DFT results

With r²SCAN, we obtain for ThPtGa (P-62m, #189) a Th quadrupolar asymmetry parameter η_Q of 0.04.
With r2SCAN+rVV10, we obtain for LiHgCl3 (Cmc21, #36) a Li quadrupolar asymmetry parameter η_Q of 0.17, a V_zz at the Hg nucleus of -27.9 ×10²¹ V/m² and a Hg quadrupolar asymmetry parameter η_Q of 0.49.
Calculations on TaPd3Au4 (C2/m, #12) with r²SCAN yield a Ta quadrupolar asymmetry parameter η_Q of 0.05.
Calculations on Mg2IrGe2 (P4/mbm, #127) with r²SCAN yield a Mg quadrupolar asymmetry parameter η_Q of 0.31, a V_zz at the Ir nucleus of 29.6 ×10²¹ V/m² and an Ir quadrupolar asymmetry parameter η_Q of 0.00.
Calculations on Ca3YAu4 (Im-3m) with r²SCAN yield an Au quadrupolar asymmetry parameter η_Q of 0.00, an abs(C_Q) for Au of 92.0 MHz and a highest Au NQR frequency of 46.0 MHz.
Calculations on Sr3Pt3Sn (Cmcm, #63) with r²SCAN yield a Sn quadrupolar asymmetry parameter η_Q of 0.18.
Calculations on Nb3MoIr4 (Pmmm, #47) with r²SCAN yield a Mo quadrupolar asymmetry parameter η_Q of 0.15 and a highest Mo NQR frequency of 0.236 MHz.
With r²SCAN, we obtain for AgIrO4 (P-1, #2) an Ag quadrupolar asymmetry parameter η_Q of 0.66, a V_zz at the Ir nucleus of 5.68 ×10²¹ V/m², an Ir quadrupolar asymmetry parameter η_Q of 0.65, an abs(C_Q) for Ir of 112 MHz and a highest Ir NQR frequency of 59.9 MHz.
Calculations on HfPdAu4 (C2/m) with r²SCAN yield a Hf quadrupolar asymmetry parameter η_Q of 0.02.
With r²SCAN, we obtain for Cs4SrHg3F12 (Im-3m, #229) a Hg quadrupolar asymmetry parameter η_Q of 0.00, an abs(C_Q) for Hg of 52.3 MHz and a highest Hg NQR frequency of 26.1 MHz.
Calculations on Ti2CrNiIr2Al2 (P-4m2, #115) with r²SCAN yield a Ti quadrupolar asymmetry parameter η_Q of 0.14.
With r²SCAN, we obtain for Y2Ir5SnSi2 (P4/mbm, #127) a Si quadrupolar asymmetry parameter η_Q of 0.41.
Calculations on FeNi3Pt (P-1, #2) with r²SCAN yield a Fe quadrupolar asymmetry parameter η_Q of 0.63, a V_zz at the Pt nucleus of -2.55 ×10²¹ V/m² and a Pt quadrupolar asymmetry parameter η_Q of 1.
Calculations on CsPuIrO6 (C2/m) with r2SCAN+U yield a Cs quadrupolar asymmetry parameter η_Q of 0.32, a V_zz at the Ir nucleus of -14.3 ×10²¹ V/m² and an Ir quadrupolar asymmetry parameter η_Q of 0.29.
Calculations on Mn2Fe2IrPtAl2 (P-4m2) with r²SCAN yield a Mn quadrupolar asymmetry parameter η_Q of 0.10, a V_zz at the Ir nucleus of 9.35 ×10²¹ V/m² and an Ir quadrupolar asymmetry parameter η_Q of 0.93.
Calculations on NbVRhPt (Pmmm) with r²SCAN yield a V quadrupolar asymmetry parameter η_Q of 0.26.